{"formula": "Y-doped polar orthorhombic HfO2 (Pca2₁) with Y on 6.25% of cation sites and charge-compensating vacancies on 1.56% of O sites", "case": "in-plane lattice fixed to the polar phase's (001) plane at +1% biaxial strain, most stable orientation of this phase, one Hf30Y2O63 special quasirandom structure", "xc": "LDA", "remark": "not checked against measurements", "energy relative to the polar Pca21 film [meV per formula unit]": -5.4}